Simulation summary

* reaction Zn(C2H5)(acac)* → Zn(acac)* + C2H5* on Mo(110), acac: acetylacetonate: harmonic transition-state theory on RPBE//rev-vdW-DF2 (remark: a reactant or product has no intact minimum) log10 k_fwd (s⁻¹) at 200 °C 2.9, log10 k_fwd (s⁻¹) at 300 °C 4.3, log10 k_fwd (s⁻¹) at 400 °C 5.3, log10 of the reaction probability per gas-surface collision at 300 °C -4.9
* the reaction CH2NC(CH3)NC* → CHNC(CH3)NC* + H* on Ru(10-15): harmonic transition-state theory on r2SCAN+rVV10//rev-vdW-DF2 (remark: the same calculation in rev-vdW-DF2 missed its lab check on barriers) log10 k_fwd (s⁻¹) at 200 °C 8.2, log10 k_fwd (s⁻¹) at 300 °C 9.2, log10 k_fwd (s⁻¹) at 400 °C 9.9, lg(k_rev/s⁻¹) at 300 °C, site-normalised, unit coverages 5.9